Task: estimate the PBEsol result for orthorhombic Ta2WMoN4 in Pmm2, no. 25.
Answer: K0 375 GPa

Q: What does LDA give for monoclinic Li2HF in C2/m, no. 12?
A: The K0 is 60 GPa.

Task: estimate the r²SCAN result for tetragonal MgAg2SiS4 in I-42m, no. 121.
Answer: K0 64 GPa

Q: What does PBEsol give for monoclinic K2NaRbAg2Bi2 in Pm, no. 6?
A: The K0 is 18 GPa.